Relaxed structures from a DFT study of an extra O atom in amorphous VN; begun with parallel moments

They can include metastable forms, forms that only their symmetry keeps from distorting, and reference structures, such as a clean host or a free molecule. Many lattices were held, and may come from another functional. Learned potentials proposed many of the starting structures, and made any amorphous part.

A cell of the glass with one added O atom (60 N, 1 O and 60 V atoms), relaxed in PBEsol:
121
Lattice="10.5378 0.1081 -0.0783 0.1075 10.6195 0.0282 -0.0769 0.0312 10.3214" pbc="T T T"
N 8.775 2.485 -0.052
V 6.417 7.995 0.112
N 8.638 5.42 0.167
N 9.867 10.235 0.321
N 2.184 9.326 0.585
V 3.923 2.494 0.691
N 5.571 3.62 0.867
N 0.444 4.32 0.948
V 4.248 5.389 0.86
N 8.115 8.141 1.029
V 0.882 0.395 1.12
N 6.748 1.154 1.18
N 5.345 9.209 1.203
N 5.903 6.398 1.277
N 0.268 7.371 1.294
V 3.64 10.301 1.338
V 8.737 0.999 1.354
V 9.046 4.004 1.464
N 3.209 6.933 1.484
N 3.039 4.076 1.62
N 2.474 1.385 1.774
V 7.822 6.491 1.77
N 10.259 1.884 2.016
V 1.236 2.955 2.046
V 9.78 9.131 2.029
V 4.754 7.687 2.187
V 1.783 8.123 2.2
V 6.508 2.67 2.398
V 0.631 5.696 2.433
V 6.164 10.636 2.678
N 9.39 5.7 2.754
N 0.936 9.812 2.944
N 8.594 10.494 2.913
N 4.172 0.058 3.122
N 7.985 3.654 3.117
V 2.333 0.435 3.533
V 3.251 3.887 3.491
N 5.173 3.672 3.632
N 1.081 4.095 3.613
N 7.102 6.512 3.625
V 10.137 0.675 3.679
N 1.516 6.98 3.833
N 9.585 8.166 3.787
N 6.642 1.412 3.932
V 6.717 4.748 4.025
V 4.684 1.715 4.074
V 9.697 4.279 4.083
N 4.647 7.568 4.055
N 2.801 2.17 4.207
N 6.543 9.44 4.214
V 8.798 6.665 4.478
N 9.697 2.356 4.608
V 0.765 8.741 4.634
V 4.54 9.443 4.614
V 8.611 9.55 4.555
N 3.41 5.268 4.718
V 1.069 2.61 4.941
V 7.766 2.612 4.886
V 2.985 7.243 4.929
V 6.402 7.725 4.953
V 1.512 5.098 5.304
V 6.494 0.314 5.485
N 10.024 5.523 5.516
N 10.19 10.334 5.495
N 2.636 9.244 5.582
N 4.645 0.551 5.716
V 4.792 4.305 5.728
N 6.796 4.102 5.823
V 3.174 1.957 6.117
N 7.673 6.884 6.169
V 9.556 1.478 6.328
O 0.067 7.831 6.393
V 1.414 10.566 6.449
N 7.671 1.565 6.531
N 1.753 3.484 6.526
N 2.341 6.546 6.541
N 7.861 9.62 6.483
N 5.325 8.369 6.552
V 10.383 4.18 6.888
N 4.535 2.959 7.042
V 3.942 9.766 7.026
N 4.778 5.601 7.055
V 9.277 6.689 7.09
V 9.706 9.41 7.248
V 6.419 2.8 7.3
V 6.767 5.476 7.377
V 1.776 8.252 7.366
N 2.664 0.824 7.547
V 7.145 8.166 7.65
N 8.752 5.032 7.771
V 7.411 0.221 7.915
N 9.928 2.512 7.854
V 4.707 7.197 7.958
V 1.853 5.762 8.125
V 1.355 2.233 8.172
N 0.728 9.794 8.242
V 4.196 1.655 8.52
V 4.467 4.309 8.57
N 9.073 7.907 8.576
N 3.481 8.673 8.554
N 6.077 1.356 8.682
N 6.48 4.039 8.713
N 0.59 4.492 8.803
N 6.318 6.762 8.919
N 1.111 7.185 9.039
N 6.649 9.451 9.088
V 2.358 10.284 9.124
V 9.687 1.146 9.231
N 3.006 2.974 9.223
V 9.34 3.964 9.163
N 3.331 5.667 9.44
N 1.015 1.295 9.779
V 8.464 9.213 9.781
V 2.818 7.527 9.94
N 3.867 0.64 10.075
V 6.71 2.571 10.055
V 10.402 6.043 10.108
V 0.488 8.652 10.096
V 5.717 0.118 10.231
V 2.073 4.24 10.178
V 6.603 5.188 10.257

A cell of the glass after its guest was taken out (60 N and 60 V atoms), relaxed in PBEsol:
120
Lattice="10.5378 0.1081 -0.0783 0.1075 10.6195 0.0282 -0.0769 0.0312 10.3214" pbc="T T T"
N 8.771 2.496 -0.047
V 6.425 7.992 0.13
N 8.637 5.42 0.18
N 9.867 10.248 0.31
N 2.201 9.332 0.569
V 3.918 2.503 0.677
N 5.566 3.615 0.877
N 0.408 4.278 0.919
V 4.248 5.377 0.874
N 8.136 8.142 1.027
V 0.869 0.4 1.137
N 6.743 1.168 1.188
N 5.343 9.207 1.206
N 5.92 6.389 1.294
N 0.272 7.391 1.279
V 3.65 10.308 1.336
V 8.725 1.005 1.355
V 9.04 4.009 1.494
N 3.226 6.918 1.492
N 3.02 4.072 1.616
N 2.464 1.405 1.735
V 7.84 6.495 1.784
N 10.239 1.897 2.019
V 9.801 9.131 2.014
V 1.229 2.958 2.064
V 1.819 8.131 2.143
V 4.77 7.679 2.203
V 6.524 2.698 2.406
V 0.649 5.698 2.394
V 6.178 10.651 2.678
N 9.417 5.718 2.772
N 0.946 9.854 2.908
N 8.613 10.491 2.925
N 4.179 0.096 3.102
N 7.979 3.696 3.157
V 2.324 0.484 3.491
V 3.24 3.924 3.493
N 5.168 3.706 3.641
N 1.071 4.108 3.618
V 10.128 0.696 3.692
N 7.137 6.536 3.65
N 9.624 8.158 3.749
N 1.522 7.015 3.763
N 6.646 1.435 3.931
V 4.686 1.746 4.062
V 9.693 4.322 4.116
V 6.705 4.782 4.06
N 4.656 7.568 4.08
N 2.801 2.203 4.186
N 6.541 9.446 4.203
V 8.829 6.712 4.531
V 0.777 8.799 4.504
N 9.684 2.373 4.637
V 4.51 9.455 4.559
V 8.625 9.506 4.575
N 3.388 5.293 4.759
V 1.062 2.596 4.93
V 7.761 2.634 4.913
V 2.945 7.271 4.894
V 6.421 7.743 4.979
V 1.509 5.057 5.338
V 6.492 0.322 5.473
N 10.201 10.283 5.488
N 10.094 5.607 5.573
N 2.641 9.19 5.591
N 4.642 0.542 5.688
N 6.753 4.105 5.845
V 4.753 4.329 5.759
V 3.17 1.929 6.097
N 7.667 6.859 6.197
V 9.556 1.447 6.332
N 7.668 1.567 6.54
N 1.749 3.455 6.531
N 2.08 6.581 6.457
N 7.849 9.614 6.472
V 1.399 10.482 6.46
N 5.362 8.373 6.58
V 10.354 4.146 6.876
N 4.512 2.946 7.034
V 3.977 9.754 7.008
N 4.689 5.621 7.102
V 9.236 6.575 7.167
V 9.688 9.381 7.2
V 6.396 2.788 7.317
V 6.739 5.464 7.386
V 1.92 8.205 7.404
N 2.672 0.786 7.522
V 7.215 8.17 7.669
N 8.662 4.906 7.755
V 7.423 0.226 7.919
N 9.93 2.506 7.859
V 4.756 7.237 7.977
V 1.343 2.171 8.123
V 1.882 5.765 8.129
N 0.786 9.668 8.191
V 4.19 1.654 8.506
N 9.122 7.896 8.544
V 4.43 4.287 8.579
N 3.521 8.69 8.568
N 6.079 1.352 8.691
N 6.415 4.035 8.729
N 0.571 4.555 8.76
N 6.341 6.758 8.937
N 1.156 7.175 9.073
N 6.669 9.444 9.097
V 2.392 10.286 9.13
V 9.649 1.177 9.23
N 2.966 2.95 9.208
V 9.372 3.994 9.204
N 3.296 5.629 9.484
N 1 1.216 9.725
V 8.48 9.202 9.788
V 2.854 7.542 9.948
V 0.506 8.676 10.047
N 3.882 0.646 10.073
V 6.722 2.578 10.059
V 10.42 6.07 10.112
V 5.731 0.117 10.233
V 2.035 4.217 10.172
V 6.601 5.188 10.264

A cell of the glass after its guest was taken out (60 N and 60 V atoms), relaxed in PBEsol:
120
Lattice="10.5378 0.1081 -0.0783 0.1075 10.6195 0.0282 -0.0769 0.0312 10.3214" pbc="T T T"
N 8.782 2.528 -0.018
N 8.642 5.465 0.141
V 6.426 8.008 0.103
N 9.865 10.219 0.317
N 2.201 9.322 0.561
V 3.929 2.495 0.671
N 5.567 3.62 0.868
V 4.238 5.373 0.868
N 0.442 4.35 0.973
N 8.126 8.155 0.964
V 0.875 0.363 1.124
N 6.738 1.163 1.181
N 0.259 7.365 1.248
N 5.357 9.219 1.196
V 8.704 0.981 1.335
N 5.906 6.405 1.263
V 3.646 10.305 1.324
V 9.029 4.063 1.446
N 3.207 6.929 1.483
N 3.032 4.051 1.614
N 2.455 1.38 1.746
V 7.837 6.541 1.794
V 9.759 9.071 1.918
N 10.25 1.833 2.017
V 1.211 2.954 2.046
V 4.758 7.684 2.177
V 1.771 8.155 2.153
V 6.508 2.692 2.401
V 0.621 5.755 2.442
V 6.196 10.631 2.682
N 9.388 5.754 2.775
N 8.591 10.332 2.879
N 0.884 9.799 2.952
N 4.178 0.067 3.104
N 7.972 3.7 3.106
V 2.313 0.431 3.482
V 3.243 3.891 3.492
V 10.049 0.624 3.639
N 5.167 3.693 3.63
N 1.08 4.099 3.601
N 7.136 6.542 3.616
N 1.487 7.02 3.798
N 6.658 1.435 3.911
V 6.712 4.783 4.029
N 4.64 7.579 4.043
V 4.68 1.716 4.056
V 9.688 4.276 4.074
N 2.795 2.166 4.187
N 6.553 9.455 4.245
V 8.873 6.794 4.405
N 9.679 2.34 4.552
V 0.774 8.776 4.636
V 8.585 9.419 4.634
V 4.573 9.466 4.598
N 3.387 5.288 4.725
V 1.056 2.589 4.917
V 7.756 2.65 4.879
V 2.95 7.271 4.895
V 6.412 7.712 4.94
V 1.498 5.058 5.308
V 6.526 0.366 5.46
N 10.052 5.519 5.477
N 9.79 8.085 5.545
N 10.213 10.456 5.478
N 2.625 9.21 5.567
N 4.653 0.555 5.691
V 4.764 4.334 5.743
N 6.763 4.117 5.821
V 3.177 1.946 6.095
N 7.622 6.832 6.152
V 9.567 1.527 6.299
N 7.688 1.603 6.531
N 1.743 3.465 6.513
N 2.11 6.56 6.465
N 7.835 9.651 6.485
V 1.415 10.521 6.485
N 5.351 8.379 6.557
V 10.356 4.183 6.887
N 4.524 2.958 7.029
V 9.302 6.7 7.004
V 3.969 9.761 7.006
N 4.718 5.624 7.084
V 9.714 9.318 7.069
V 6.409 2.81 7.297
V 6.768 5.483 7.375
V 1.928 8.21 7.381
N 2.675 0.811 7.527
V 7.231 8.16 7.629
N 8.706 4.986 7.697
V 7.432 0.238 7.923
N 9.917 2.514 7.86
V 4.761 7.243 7.957
V 1.332 2.2 8.124
V 1.841 5.732 8.112
N 0.773 9.654 8.161
V 4.198 1.656 8.503
N 9.113 7.892 8.504
N 3.503 8.682 8.545
V 4.444 4.298 8.578
N 6.083 1.361 8.674
N 6.461 4.039 8.725
N 0.564 4.477 8.812
N 6.354 6.772 8.904
N 1.151 7.153 9.048
V 9.283 3.999 9.129
N 6.674 9.45 9.072
V 2.378 10.303 9.129
N 2.982 2.954 9.204
V 9.655 1.204 9.269
N 3.292 5.627 9.472
N 0.998 1.226 9.728
V 8.501 9.197 9.716
V 2.85 7.528 9.937
V 0.517 8.653 10.028
N 3.879 0.647 10.066
V 6.712 2.577 10.059
V 10.411 6.037 10.082
V 5.729 0.118 10.218
V 2.053 4.209 10.174
V 6.612 5.203 10.25

A cell of the glass with one added O atom (60 N, 1 O and 60 V atoms), relaxed in PBEsol:
121
Lattice="10.5378 0.1081 -0.0783 0.1075 10.6195 0.0282 -0.0769 0.0312 10.3214" pbc="T T T"
N 8.763 2.595 0.02
V 6.483 8.021 0.12
N 8.67 5.502 0.187
N 9.954 10.229 0.375
N 2.207 9.362 0.564
V 3.911 2.51 0.687
N 5.568 3.634 0.851
V 4.286 5.404 0.887
N 0.464 4.367 0.994
N 8.161 8.216 0.954
N 6.761 1.185 1.159
N 5.367 9.221 1.199
V 0.875 0.374 1.316
V 8.714 1.014 1.344
N 5.965 6.417 1.29
N 0.285 7.379 1.282
V 3.657 10.326 1.32
V 9.061 4.092 1.502
N 3.267 6.95 1.53
N 3.057 4.096 1.636
N 2.453 1.427 1.748
V 7.888 6.614 1.849
V 9.774 9.06 1.931
N 10.219 1.93 2.075
V 1.21 2.997 2.098
V 4.831 7.697 2.223
V 1.833 8.178 2.164
V 6.549 2.74 2.379
V 0.642 5.786 2.462
V 6.157 10.653 2.601
N 9.406 5.779 2.805
N 8.649 10.366 2.88
N 0.915 9.82 2.983
N 4.175 0.149 3.054
N 8.031 3.697 3.152
V 2.315 0.489 3.503
V 3.268 3.932 3.503
V 10.092 0.689 3.624
N 5.209 3.745 3.627
N 1.124 4.105 3.652
N 7.15 6.615 3.686
N 6.667 1.463 3.837
N 1.518 7.069 3.814
V 4.699 1.772 4
V 6.759 4.824 4.046
N 6.541 9.437 4.043
V 9.745 4.285 4.098
N 4.702 7.618 4.114
N 2.82 2.222 4.218
V 8.896 6.796 4.427
V 4.41 9.491 4.465
V 0.782 8.803 4.643
V 8.658 9.428 4.592
N 3.422 5.32 4.739
N 9.709 2.392 4.807
V 7.796 2.622 4.872
V 2.99 7.263 4.912
V 1.091 2.557 5.014
V 6.482 7.871 5.072
V 6.467 0.292 5.281
V 1.549 5.05 5.349
N 10.1 5.533 5.492
N 9.814 8.083 5.528
N 10.207 10.501 5.496
N 4.649 0.476 5.648
N 2.63 9.229 5.564
V 4.815 4.319 5.734
N 6.822 4.105 5.823
V 3.282 1.862 6.074
N 7.673 6.801 6.188
N 7.684 9.472 6.306
N 7.548 1.484 6.425
N 2.099 6.557 6.462
V 1.427 10.547 6.482
V 9.454 1.43 6.572
N 1.785 3.569 6.572
N 5.363 8.272 6.668
V 10.348 4.197 6.919
N 4.563 2.945 7.02
V 9.369 6.701 7.013
V 4.005 9.69 7.003
N 4.742 5.596 7.071
V 9.752 9.302 7.083
V 6.442 2.822 7.275
V 6.786 5.474 7.35
V 1.961 8.194 7.37
N 2.702 0.799 7.551
N 8.714 4.977 7.71
V 7.221 8.093 7.679
V 7.309 10.692 7.796
N 10.041 2.581 7.941
V 1.47 2.351 8.036
V 4.729 7.149 8.049
V 1.88 5.735 8.133
N 8.975 0.136 8.23
N 0.856 9.595 8.151
V 4.22 1.657 8.519
N 9.136 7.878 8.515
V 4.484 4.286 8.571
N 3.542 8.639 8.594
N 6.108 1.369 8.668
N 6.482 4.052 8.726
N 0.574 4.522 8.833
N 6.371 6.74 8.941
N 1.172 7.162 9.059
N 6.618 9.408 9.087
V 2.49 10.207 9.077
N 3 2.982 9.21
V 9.291 4.051 9.176
V 9.791 1.326 9.386
N 3.374 5.656 9.459
V 8.532 9.311 9.616
O 1.083 1.148 9.738
V 2.851 7.501 9.998
N 3.873 0.646 10.059
V 6.705 2.599 10.052
V 10.456 6.064 10.111
V 0.557 8.651 10.082
V 5.729 0.125 10.205
V 2.09 4.266 10.206
V 6.656 5.199 10.279

A cell of the glass (60 N and 60 V atoms), relaxed in PBEsol:
120
Lattice="10.5491 0.0914 -0.1548 0.0894 10.2756 0.0892 -0.153 0.0883 10.5277" pbc="T T T"
N 5.85 0.183 0.182
V 8.328 4.476 0.173
N 7.028 2.936 0.263
V 9.927 0.948 0.405
V 0.52 5.876 0.408
V 9.728 8.389 0.363
N 6.816 5.838 0.509
N 4.416 3.325 0.593
V 3.008 1.937 0.807
V 5.15 6.793 0.813
N 3.091 10.29 0.824
V 3.004 5.098 1.172
N 2.142 6.814 1.158
V 7.458 0.369 1.256
N 4.694 8.49 1.31
N 1.115 1.97 1.366
N 0.35 9.497 1.518
V 10.14 3.321 1.63
N 9.982 6.98 1.627
V 8.001 6.79 1.676
N 8.152 8.849 1.738
V 4.729 0.069 1.803
N 1.075 4.565 1.818
N 8.706 4.665 2.032
N 8.927 1.495 2.106
V 7.37 2.953 2.149
V 1.181 7.8 2.321
V 1.772 0.267 2.362
N 4.278 6.013 2.412
N 6.088 1.426 2.508
V 4.707 2.886 2.566
N 3.298 1.496 2.832
V 10.376 5.641 2.865
V 9.649 10.006 2.903
V 1.885 3.052 2.958
V 4.139 7.961 3.039
N 6.259 4.032 3.228
N 2.563 8.882 3.201
N 7.146 6.714 3.345
V 7.275 8.628 3.506
N 5.513 9.373 3.462
N 1.324 6.551 3.701
N 0.14 2.901 3.792
V 8.051 4.999 3.764
V 8.946 2.259 3.93
V 5.649 5.728 3.879
N 3.453 3.75 4.036
V 3.005 5.654 3.961
N 0.636 0.17 4.053
V 5.672 0.848 4.363
N 8.967 9.042 4.449
N 9.496 6.115 4.659
N 4.374 6.94 4.736
V 3.347 1.931 4.852
V 2.331 9.562 4.946
V 6.523 3.253 5.035
V 0.706 1.678 5.191
N 8.482 3.729 5.152
N 3.939 0.079 5.321
N 7.351 1.523 5.287
V 5.082 8.743 5.287
V 0.727 6.354 5.499
N 6.935 8.172 5.522
V 10.434 9.65 5.598
N 5.91 4.975 5.831
N 2.415 5.401 5.801
V 8.701 7.537 5.799
N 1.354 8.11 5.837
V 7.707 9.965 5.765
N 4.943 2.393 5.911
V 4.087 4.311 5.955
V 3.127 7.262 6.216
N 2.158 1.995 6.389
V 9.072 5.113 6.353
V 8.779 2.317 6.508
N 10.183 1.021 6.6
V 6.135 6.72 6.582
N 4.773 8.094 7.056
N 9.773 8.634 7.144
V 6.26 1.523 7.164
N 0.148 5.382 7.304
N 7.961 6.358 7.354
V 3.878 9.776 7.356
V 3.666 2.204 7.503
V 6.809 4.4 7.554
N 7.365 10.132 7.566
N 3.578 4.097 7.749
V 1.997 5.271 7.665
V 1.378 0.834 7.839
N 8.609 3.713 7.776
V 1.214 8.426 7.793
N 2.576 6.977 8.062
V 9.652 7.054 8.291
V 9.337 10.19 8.321
N 4.752 0.69 8.384
N 5.805 5.756 8.419
N 6.022 3.026 8.506
V 4.53 7.115 8.645
V 10.098 4.547 8.746
N 2.556 9.535 8.753
N 2.518 2.057 9.143
V 7.876 2.445 9.167
V 7.252 6.824 9.292
N 8.442 8.49 9.321
V 6.903 9.724 9.308
N 0.19 0.801 9.366
V 3.122 3.855 9.551
N 1.328 4.524 9.603
N 5.777 8.149 9.647
N 0.556 7.846 9.707
N 9.157 5.9 9.763
N 8.191 0.659 9.896
V 5.254 1.98 9.907
V 2.465 7.398 9.941
V 0.881 2.551 10.005
V 5.668 4.571 9.982
V 4.234 9.455 10.043
N 9.496 3.098 10.237
N 3.875 5.817 10.15
V 1.416 9.749 10.349

A cell of the glass with one added O atom (60 N, 1 O and 60 V atoms), relaxed in PBEsol:
121
Lattice="10.5491 0.0914 -0.1548 0.0894 10.2756 0.0892 -0.153 0.0883 10.5277" pbc="T T T"
N 5.819 0.224 0.184
V 8.333 4.474 0.21
N 7 2.919 0.293
V 9.75 8.332 0.333
V 9.957 0.947 0.397
V 0.422 5.8 0.51
N 6.829 5.854 0.531
N 4.401 3.347 0.645
V 3.012 1.929 0.787
V 5.165 6.806 0.778
N 3.025 10.24 0.773
N 2.108 6.833 1.088
V 3.029 5.043 1.242
V 7.428 0.391 1.275
N 1.134 1.968 1.334
N 4.675 8.509 1.27
N 0.341 9.456 1.505
V 10.155 3.314 1.616
V 8.009 6.814 1.702
N 9.974 7 1.71
N 8.132 8.867 1.727
V 4.712 0.089 1.811
N 1.089 4.552 1.884
N 8.939 1.497 2.111
N 8.72 4.639 2.079
V 7.379 2.957 2.182
V 1.767 0.242 2.306
V 1.214 7.78 2.313
N 4.327 6.011 2.412
N 6.082 1.441 2.525
V 4.696 2.883 2.572
N 3.306 1.461 2.811
V 10.367 5.622 2.92
V 9.639 9.997 2.871
V 1.878 2.994 2.969
V 4.181 7.974 2.99
N 2.59 8.876 3.165
N 6.25 4.045 3.253
N 7.172 6.733 3.372
V 7.281 8.64 3.502
N 5.519 9.391 3.457
N 1.34 6.543 3.695
N 0.15 2.866 3.8
V 8.048 5.01 3.8
V 3.017 5.646 3.913
V 5.673 5.754 3.914
N 0.638 0.138 4.021
V 8.934 2.251 3.956
N 3.437 3.729 4.015
V 5.715 0.858 4.385
N 8.959 9.059 4.446
N 9.492 6.148 4.691
N 4.34 6.958 4.699
V 3.374 1.898 4.826
V 2.352 9.564 4.898
V 6.56 3.283 5.064
V 0.731 1.627 5.171
N 8.552 3.747 5.178
N 7.404 1.567 5.322
V 5.09 8.727 5.266
N 4.053 10.334 5.387
V 0.758 6.36 5.476
N 6.94 8.206 5.533
V 10.455 9.593 5.57
N 5.878 5.001 5.847
N 2.434 5.402 5.757
V 8.692 7.552 5.803
N 1.383 8.126 5.82
V 7.73 10.002 5.759
N 4.971 2.375 5.883
V 4.07 4.294 5.933
V 3.129 7.269 6.201
N 2.229 1.886 6.358
V 9.069 5.157 6.395
N 10.144 0.966 6.526
V 8.841 2.4 6.567
V 6.152 6.747 6.6
N 4.781 8.101 7.046
N 9.797 8.607 7.144
V 6.291 1.541 7.169
V 3.837 9.771 7.333
N 0.11 5.549 7.361
N 7.946 6.426 7.383
V 3.694 2.197 7.512
V 6.758 4.42 7.579
V 1.97 5.213 7.606
N 7.4 10.158 7.567
N 3.593 4.11 7.728
V 1.281 0.98 7.841
N 8.53 3.807 7.832
V 1.215 8.421 7.809
O 0.463 2.898 8.01
N 2.602 6.99 7.989
N 4.807 0.622 8.341
V 9.617 7.051 8.344
V 9.345 10.183 8.331
N 5.784 5.804 8.433
N 5.964 3.034 8.511
V 4.5 7.166 8.656
N 2.486 9.674 8.655
V 10.13 4.488 8.761
V 7.834 2.471 9.202
N 2.741 2.075 9.261
V 7.229 6.857 9.316
N 8.414 8.528 9.348
V 6.88 9.777 9.307
N 0.221 0.748 9.43
V 3.147 3.946 9.534
N 1.411 4.769 9.659
N 0.514 7.816 9.671
N 5.752 8.184 9.654
N 9.099 5.902 9.788
V 2.242 6.619 9.781
N 8.176 0.686 9.926
V 5.159 1.999 9.895
V 0.895 2.61 9.91
V 5.687 4.552 9.988
V 4.225 9.529 10.033
N 9.486 3.092 10.24
N 3.975 5.764 10.186
V 1.34 9.573 10.233

A cell of the glass with one added O atom (60 N, 1 O and 60 V atoms), relaxed in PBEsol:
121
Lattice="10.5491 0.0914 -0.1548 0.0894 10.2756 0.0892 -0.153 0.0883 10.5277" pbc="T T T"
N 5.806 0.215 0.21
V 8.286 4.471 0.205
N 6.991 2.92 0.287
V 9.977 0.922 0.436
V 0.401 5.872 0.449
N 6.773 5.831 0.518
V 9.648 8.421 0.469
N 4.393 3.342 0.605
N 3.028 10.28 0.727
V 3.016 1.952 0.789
V 5.126 6.798 0.763
N 2.138 6.831 1.04
V 3.032 5.043 1.246
V 7.422 0.391 1.332
N 1.116 1.976 1.337
N 4.684 8.505 1.287
N 0.381 9.469 1.492
V 10.141 3.327 1.624
V 7.982 6.723 1.727
N 9.96 7.002 1.69
V 4.7 0.076 1.82
N 1.085 4.575 1.838
N 8.158 8.858 1.796
N 8.956 1.491 2.122
N 8.706 4.67 2.072
V 7.402 2.931 2.182
V 1.241 7.803 2.238
V 1.766 0.25 2.263
N 4.32 6.026 2.412
N 6.084 1.428 2.507
V 4.715 2.897 2.567
N 3.298 1.495 2.793
V 10.409 5.641 2.884
V 9.691 9.991 2.895
V 1.902 3.044 2.952
V 4.24 7.964 3.033
N 2.662 8.905 3.067
N 6.284 3.999 3.254
N 7.17 6.727 3.398
N 5.601 9.357 3.452
N 1.394 6.62 3.609
V 7.372 8.621 3.605
N 0.164 2.894 3.799
V 8.072 4.963 3.828
V 5.694 5.685 3.878
N 0.712 0.201 4.005
V 8.989 2.258 3.951
N 3.462 3.753 4.02
V 3.056 5.681 3.955
V 5.778 0.828 4.356
N 9.047 9.048 4.48
N 9.582 5.992 4.678
V 3.42 1.918 4.823
N 4.505 6.943 4.787
V 2.444 9.589 4.805
V 6.575 3.187 5.052
V 0.753 1.659 5.198
N 8.509 3.705 5.222
N 4.018 0.092 5.277
V 5.181 8.779 5.305
N 7.408 1.415 5.381
V 0.794 6.424 5.371
V 10.532 9.627 5.548
N 7.016 8.133 5.594
N 2.391 5.417 5.726
N 5.924 4.92 5.806
N 1.479 8.256 5.804
N 4.957 2.417 5.93
V 4.084 4.309 5.929
V 8.822 7.425 5.881
V 7.853 9.861 5.996
V 3.156 7.271 6.191
N 2.234 1.86 6.368
V 9.304 5.038 6.462
V 6.055 6.686 6.522
N 10.21 1.018 6.579
V 8.792 2.299 6.551
N 4.774 8.146 7.054
N 9.555 8.801 7.088
V 6.236 1.522 7.211
O 0.345 3.943 7.235
N 0.046 6.469 7.154
N 7.944 6.28 7.314
V 3.847 9.823 7.325
V 3.667 2.238 7.513
V 6.818 4.442 7.518
V 1.829 5.131 7.522
N 3.506 4.163 7.707
N 7.287 10.132 7.712
V 1.352 0.868 7.846
N 8.549 3.709 7.816
V 1.087 8.336 7.792
N 2.546 6.966 7.949
N 4.699 0.702 8.383
N 5.75 5.79 8.382
V 9.54 7.161 8.449
N 5.981 3.043 8.493
V 9.296 10.211 8.475
V 4.465 7.154 8.608
N 2.464 9.579 8.606
V 10.047 4.446 8.857
N 2.489 2.111 9.126
V 7.83 2.433 9.187
V 7.162 6.8 9.299
N 0.194 0.81 9.397
N 8.374 8.502 9.395
V 6.878 9.711 9.431
V 3.085 3.944 9.517
N 1.318 4.72 9.594
N 5.709 8.152 9.646
V 2.225 6.585 9.738
N 0.465 7.778 9.717
N 9.064 5.875 9.761
V 5.216 2.014 9.925
N 8.173 0.692 10.006
V 0.861 2.574 9.992
V 5.653 4.543 9.956
V 4.196 9.515 10.038
N 9.467 3.112 10.24
N 3.94 5.739 10.153
V 1.303 9.534 10.152

A cell of the glass after its guest was taken out (60 N and 60 V atoms), relaxed in PBEsol:
120
Lattice="10.5491 0.0914 -0.1548 0.0894 10.2756 0.0892 -0.153 0.0883 10.5277" pbc="T T T"
N 5.842 0.204 0.188
V 8.336 4.48 0.201
N 7.035 2.928 0.279
V 9.771 8.327 0.313
V 9.962 0.92 0.411
V 0.439 5.788 0.521
N 6.837 5.86 0.521
N 4.421 3.321 0.618
V 3.018 1.931 0.796
V 5.166 6.804 0.781
N 3.036 10.26 0.773
N 2.116 6.809 1.093
V 3.048 5.039 1.248
V 7.446 0.382 1.273
N 1.12 1.964 1.346
N 4.668 8.504 1.278
N 0.341 9.451 1.512
V 10.143 3.321 1.631
V 8.015 6.82 1.698
N 9.984 6.997 1.696
N 8.137 8.864 1.732
V 4.72 0.086 1.813
N 1.095 4.553 1.89
N 8.952 1.49 2.097
N 8.717 4.657 2.065
V 7.381 2.96 2.172
V 1.767 0.239 2.309
V 1.218 7.771 2.312
N 4.322 6.017 2.419
N 6.087 1.435 2.524
V 4.702 2.877 2.57
N 3.296 1.47 2.818
V 10.377 5.633 2.922
V 9.649 10.001 2.904
V 1.883 3.009 2.967
V 4.173 7.975 3.005
N 6.252 4.048 3.232
N 2.585 8.881 3.171
N 7.159 6.736 3.362
V 7.279 8.647 3.505
N 5.511 9.387 3.465
N 1.334 6.555 3.717
N 0.134 2.88 3.796
V 8.041 5.014 3.782
V 8.919 2.243 3.932
V 3.018 5.668 3.936
V 5.667 5.744 3.906
N 0.638 0.157 4.038
N 3.449 3.744 4.014
V 5.675 0.862 4.383
N 8.953 9.064 4.463
N 9.49 6.143 4.681
N 4.369 6.971 4.718
V 3.339 1.93 4.849
V 2.337 9.568 4.913
V 6.532 3.268 5.038
V 0.708 1.673 5.178
N 8.495 3.736 5.154
N 3.93 0.088 5.316
N 7.36 1.539 5.301
V 5.085 8.759 5.292
V 0.738 6.362 5.509
N 6.931 8.188 5.539
V 10.434 9.655 5.598
N 5.912 4.991 5.838
N 2.452 5.415 5.761
V 8.693 7.545 5.81
N 1.355 8.133 5.822
V 7.696 9.98 5.78
N 4.951 2.391 5.901
V 4.094 4.306 5.944
V 3.131 7.287 6.196
N 2.153 2.021 6.382
V 9.075 5.118 6.364
V 8.776 2.346 6.523
N 10.164 1.035 6.59
V 6.138 6.737 6.6
N 4.778 8.111 7.062
N 9.779 8.635 7.149
V 6.257 1.539 7.178
N 0.165 5.358 7.292
N 7.958 6.367 7.371
V 3.857 9.791 7.352
V 3.662 2.214 7.51
V 6.807 4.432 7.567
V 2.028 5.229 7.599
N 7.37 10.154 7.582
N 3.623 4.115 7.744
V 1.354 0.905 7.838
N 8.609 3.737 7.795
V 1.208 8.437 7.791
N 2.6 7.011 7.992
V 9.655 7.05 8.29
V 9.35 10.196 8.329
N 4.755 0.692 8.382
N 5.785 5.791 8.424
N 6.027 3.038 8.514
V 4.501 7.149 8.66
N 2.511 9.647 8.686
V 10.103 4.551 8.755
N 2.515 2.105 9.146
V 7.881 2.453 9.183
V 7.245 6.838 9.295
N 8.43 8.499 9.328
V 6.897 9.742 9.319
N 0.204 0.812 9.386
V 3.143 3.907 9.545
N 1.38 4.697 9.638
N 0.532 7.827 9.667
N 5.758 8.164 9.662
N 9.146 5.91 9.783
V 2.226 6.597 9.775
N 8.197 0.667 9.923
V 5.253 2.001 9.914
V 0.868 2.585 9.996
V 5.694 4.558 9.988
V 4.23 9.528 10.049
N 9.498 3.12 10.232
N 3.972 5.751 10.188
V 1.332 9.599 10.221
